tetragonal NiInSn [I4/mmm] | MACE-MPA-0 (machine-learned potential) (remark: without LO-TO splitting) | ω_max(Γ): 167 cm-1
tetragonal Hf4IrAu [P4/mmm], [001] axis strained by +3%, remaining dimensions unchanged | r2SCAN meta-GGA (remark: without LO-TO splitting) | ω_max(Γ): 170 cm-1
half-Heusler MgAuSn | HISS (remark: without LO-TO splitting) | ω_max(Γ): 211 cm-1
trigonal LaSn2 [P-3m1], cell parameters taken from SrSn2 | PET-MAD-S 1.6 (machine-learned potential) (remark: without LO-TO splitting) | ω_max(Γ): 146 cm-1